Computed values

At the hybrid DFT (HSE06) level, aluminum-site technetium in alpha-Al2O3 [R-3c, rhombohedral] (charge +2, spin 1, about C1 symmetry, nucleus: Al with 6 O at 1.79 to 2.12 Å, 2.88 Å from the atom with the most spin) (remark: the isotropic part lacks core polarization) shows a ²⁷Al isotropic hyperfine coupling constant of 6.81 MHz and a ²⁷Al dipolar hyperfine coupling b (A∥ = a_iso + 2b) of 1.02 MHz.
At the r2SCAN on HSE06 geometries level, aluminum-site gold in Al1 N1 (charge -1, spin 1/2, about C3v symmetry, nucleus: Al with 4 N at 1.84 to 1.91 Å, 3.09 Å from the atom with the most spin, mean of 3 alike) (remark: the isotropic part lacks core polarization) shows a ²⁷Al isotropic hyperfine coupling constant of 2.51 MHz and a ²⁷Al dipolar hyperfine coupling b (A∥ = a_iso + 2b) of 0.86 MHz.